DFT results

HSE06 hybrid DFT predicts that tetragonal GeSeS (I4₁/acd) has a computed band gap of 2.85 eV.